First-principles data

revPBE+D3(BJ) run on In2AlGaSSe3 [P3m1] (remark: doubtful: it includes the strain energy of another functional's geometry) finished: energy of mixing from In2Ga2SSe3 and In2Al2SSe3 in the P3m1 structure = -9.566 meV/atom